DFT results

At the r2SCAN+rVV10 level, MgInAlSnSb4 [I-4, no. 82] (no spin) shows a volume of 33.0 Å³/atom.